formula	case	functional	remark	result
reaction Ru(cymene)(tmm)* → Ru(CH2C(CH)CH2)(cymene)* + H* on Ru(0001) precovered with 7.5 NH per nm²	1.59 nm² cell, cymene: p-cymene, tmm: trimethylenemethane	optB88-vdW//rev-vdW-DF2	the same calculation in rev-vdW-DF2 missed its lab check on clean surfaces' barriers; the layer has a lower arrangement that the search missed	transition-state energy relative to the adsorbed reactant 1.01 eV
reaction Rh(C2H4)2(acac)* → Rh(C2H4)(acac)* + C2H4* on Rh(211) precovered with 7.9 O per nm²	1.78 nm² cell, acac: acetylacetonate	RPBE//rev-vdW-DF2	the surface itself rearranges; DFT didn't follow the whole path; the reactant is unbound in this method, so this means little	transition-state energy relative to the adsorbed reactant 1.96 eV
SiH3N(CH3)2* → N(CH3)2* + SiH3* over NiSi(111) terminated by Ni and Si, iPr-amd precoverage 1.3 nm⁻²	1.54 nm² cell, iPr-amd: N,N'-diisopropylacetamidinate	RPBE//rev-vdW-DF2	an adsorbed state may be short-lived; only an estimate, as no saddle converged; the reactant is unbound in this method, so this means little	transition-state energy relative to the adsorbed reactant 0.21 eV
the reaction Ir(MeCp)(chd)* → Ir(chd)* + (MeCp)* on Ir(211) precovered with 7.7 NH per nm²	1.82 nm² cell, chd: 1,3-cyclohexadiene	rev-vdW-DF2	this method missed its lab check on clean surfaces' barriers; an adsorbate's ring lies on the surface, and has nearly left its metal; the barrier may be far too high, as the path may not begin at the reactant's lowest pose	transition-state energy relative to the adsorbed reactant 0.66 eV
reaction MoCp(CO)2(NO)* → Mo(cyclo[CCHCHCHCH])(CO)2(NO)* + H* on Mo(321) precovered with 10.8 H per nm²	1.67 nm² cell	RPBE//rev-vdW-DF2	an adsorbed state may be short-lived	transition-state energy relative to the adsorbed reactant 1.75 eV
reaction HMe-amd* → Me-amd* + H* on Al-terminated NiAl(100)	HMe-amd: N,N'-dimethylacetamidine, Me-amd: N,N'-dimethylacetamidinate	rev-vdW-DF2	this method missed its lab check	transition-state energy relative to the adsorbed reactant 1.06 eV; Ea,app (from the gas-phase reactant) -2.13 eV
reaction Co(acac)2* → Co(CH3C(O)CHC(CH2)O)(acac)* + H* on Si-terminated CoSi2(111) precovered with 8.1 H per nm²	1.49 nm² cell, acac: acetylacetonate	RPBE//rev-vdW-DF2	the layer has a lower arrangement that the search missed; the reactant is unbound in this method, so this means little	transition-state energy relative to the adsorbed reactant 0.54 eV
Al(N(CH3)2)Cl* decomposition to Al(N(CH3)2)* + Cl* on the aluminum-terminated (10-11) surface of Ni2Al3	-	optB88-vdW//rev-vdW-DF2	the same calculation in rev-vdW-DF2 missed its lab check	transition-state energy relative to the adsorbed reactant 0.46 eV
surface reaction CH2C* → CHC* + H* over θ-CuAl2(101) (Al/Cu termination)	-	RPBE//rev-vdW-DF2	the surface itself rearranges	transition-state energy relative to the adsorbed reactant 1.35 eV
the reaction CH3CH2CH2* → CH3CHCH2* + H* on Pt(111)	-	RPBE//rev-vdW-DF2	-	transition-state energy relative to the adsorbed reactant 0.78 eV